Calculated properties

MACE-MPA-0 (machine-learned potential) run on caesium cadmium triiodide in Pm3̄m finished: max. Γ phonon freq. (computed cell) = 128.2 1/cm
PET-OMAD-S (machine-learned potential) run on YInSc4Ga2N8 in C222 finished: max. Γ phonon freq. (computed cell) = 667.1 1/cm, excess enthalpy over a mechanical mixture of I4̄m2 YSc₂GaN₄ and I4̄m2 InSc₂GaN₄ = -6.396 meV per atom
PET-OMat-S+D3(BJ) (machine-learned potential) run on K₂Ag₄Cl₄IBr in Pm finished: max. Γ phonon freq. (computed cell) = 226.6 1/cm
PBEsol+D3(BJ)-ATM run on Al₃GaN₄ in P4̄3m finished: max. Γ phonon freq. (computed cell) = 712.6 1/cm, excess enthalpy over a mechanical mixture of F4̄3m AlN and F4̄3m GaN = 0.510 meV per atom
rigid-ion Morse (force field) run on Al4SnGeSi2O14 in Cm finished: max. Γ phonon freq. (computed cell) = 1069 1/cm
LDA run on Hg₄Te₃Se in P4̄3m finished: max. Γ phonon freq. (computed cell) = 159.7 1/cm, excess enthalpy over a mechanical mixture of F4̄3m HgTe and F4̄3m HgSe = 9.051 meV per atom
rev-vdW-DF2 run on zinc-blende aluminium nitride finished: max. Γ phonon freq. (computed cell) = 702.0 1/cm
PBE run on trimagnesium diarsenide in C2/m finished: max. Γ phonon freq. (computed cell) = 337.0 1/cm
SevenNet-l3i5 (machine-learned potential) run on Ni8As6BiSb in Fmm2 finished: max. Γ phonon freq. (computed cell) = 280.9 1/cm, excess enthalpy over a mechanical mixture of Pmm2 Ni₄As₃Bi and Pmm2 Ni₄As₃Sb = -0.954 meV per atom
PBE run on YLuV₂O₈ in I4̄ finished: max. Γ phonon freq. (computed cell) = 809.7 1/cm, excess enthalpy over a mechanical mixture of I41/a LuVO₄ and I41/a YVO₄ = 1.955 meV per atom, hole effective mass (harmonic mean over directions) = 2.163 m_0
PBE run on Al3GaP2As2 in R3m finished: max. Γ phonon freq. (computed cell) = 437.8 1/cm
PET-OMat-S (machine-learned potential) run on NbW₂O₈ in Amm2 finished: max. Γ phonon freq. (computed cell) = 867.7 1/cm
PBEsol run on zinc-blende mercuric selenide finished: max. Γ phonon freq. (computed cell) = 167.1 1/cm
PBE run on B₂PN, atomically thin sheet finished: max. Γ phonon freq. (computed cell) = 1230 1/cm
PBE run on NaLi₃H₄ in Pm3̄m finished: max. Γ phonon freq. (computed cell) = 1132 1/cm, excess enthalpy over a mechanical mixture of Fm3̄m NaH and Fm3̄m LiH = 59.41 meV per atom
PET-MAD-S 1.6 (machine-learned potential) run on ZrNb₃B₈ in P6/mmm finished: max. Γ phonon freq. (computed cell) = 748.6 1/cm, excess enthalpy over a mechanical mixture of P6/mmm ZrB₂ and P6/mmm NbB₂ = -8.112 meV per atom
MACE-MPA-0 (machine-learned potential) run on MgBe₂B₂O₆ in Pnnm finished: max. Γ phonon freq. (computed cell) = 1303 1/cm
PET-OMAD-S (machine-learned potential) run on Hf₂CN in P4/mmm finished: max. Γ phonon freq. (computed cell) = 589.1 1/cm, excess enthalpy over a mechanical mixture of Fm3̄m HfC and Fm3̄m HfN = -77.67 meV per atom
PET-OMat-S (machine-learned potential) run on Ca₂Si₂P₃Br₃ in Cm finished: max. Γ phonon freq. (computed cell) = 499.8 1/cm
PBEsol run on vacancy-ordered double perovskite rubidium hexachloroplatinate(IV) in Fm3̄m finished: max. Γ phonon freq. (computed cell) = 339.4 1/cm
LDA run on Na₃Ag₅Se₄ in P4̄3m finished: max. Γ phonon freq. (computed cell) = 226.8 1/cm, excess enthalpy over a mechanical mixture of Fm3̄m Na₂Se and Fm3̄m Ag₂Se = -8.686 meV per atom
MACE-MPA-0+D3(BJ) (machine-learned potential) run on Li₄Bi₂NbSbO₁₂ in Imm2 finished: max. Γ phonon freq. (computed cell) = 866.6 1/cm, excess enthalpy over a mechanical mixture of Amm2 Li₂BiNbO₆ and Amm2 Li₂BiSbO₆ = 5.074 meV per atom
Stillinger-Weber (force field) run on zinc-blende ZnS in F-43m finished: max. Γ phonon freq. (computed cell) = 473.4 1/cm
PBEsol run on NaCrF₄ in P2/m finished: max. Γ phonon freq. (computed cell) = 580.1 1/cm, maximum site-projected spin moment = 2.307 μB
SevenNet-l3i5+D3(BJ) (machine-learned potential) run on Ba₃Sr₂Ta₂Nb₂O₁₅ in P3m1 finished: max. Γ phonon freq. (computed cell) = 839.0 1/cm
GFN1-xTB (tight binding) run on Al₄As₃P in P6₃mc finished: max. Γ phonon freq. (computed cell) = 399.8 1/cm, excess enthalpy over a mechanical mixture of P63mc AlAs and P63mc AlP = -20.64 meV per atom
PBEsol run on tribarium silicate in I4/mcm finished: max. Γ phonon freq. (computed cell) = 882.2 1/cm
r2SCAN run on YIn₃N₄ in Pm3̄m finished: max. Γ phonon freq. (computed cell) = 497.9 1/cm, excess enthalpy over a mechanical mixture of Fm3̄m YN and Fm3̄m InN = 31.95 meV per atom
SevenNet-0 (machine-learned potential) run on Ag₆AsNO₈ in P23 finished: max. Γ phonon freq. (computed cell) = 747.7 1/cm
rigid-ion Morse (force field) run on SnSiO₄ in I4₁md finished: max. Γ phonon freq. (computed cell) = 994.3 1/cm
MACE-MPA-0 (machine-learned potential) run on HfZrNb₄C₂N₄ in C2/m finished: max. Γ phonon freq. (computed cell) = 607.5 1/cm, excess enthalpy over a mechanical mixture of Immm ZrNb₂CN₂ and Immm HfNb₂CN₂ = -2.489 meV per atom
rigid-ion Morse (force field) run on MgZnO₂ in P4/mmm finished: max. Γ phonon freq. (computed cell) = 661.3 1/cm, excess enthalpy over a mechanical mixture of Fm3̄m MgO and Fm3̄m ZnO = 3.407 meV per atom